Calculated properties

Crystal, Case, Functional, Remark, Result
m-HfO₂, "complex of In at the Hf position and Li in an interstitial position, charge 0, atom: Li with 5 O at 1.86 to 2.11 Å, 1 In at 2.36 Å and 1 Hf at 2.62 Å, part of the defect", r²SCAN ΔSCF, "such values missed their lab check, which had only other elements", Li 1s XPS chemical shift vs. Li on the Hf site (q = -3) 1.01 eV; initial-state contribution to the Li 1s core-level shift relative to substitutional Li on the Hf site in charge state -3 1.66 eV; Li 1s XPS shift due to final-state effects (referenced to lithium substituting for hafnium in the -3 charge state) -0.65 eV
rock-salt MgO, "complex of Al at the Mg position and Li at the Mg position, charge 0, atom: Li with 6 O at 2.13 to 2.18 Å, part of the defect", HSE06 ΔSCF on r²SCAN geometries, "such values missed their lab check, which had only other elements", Li 1s XPS chemical shift vs. Li on the Mg site (q = -1) 0.38 eV